hybrid DFT (HSE06) run on Mg4ZnS5 [I4/m] finished: E_form = -1.4 eV per atom
MACE-MPA-0 (machine-learned potential) run on Fe₃PtPd₂ [Cmmm, No. 65] finished: E_form = -0.1 eV per atom
DFT-PBEsol run on Y₆Al₂C [Fm3̄m, No. 225] finished: E_form = -0.3 eV per atom
OFR2 run on La2PdGa [Amm2] (remark: doubtful: it relaxed to a cell whose proportions differ from the given one's by over 8%) finished: E_form = -0.7 eV per atom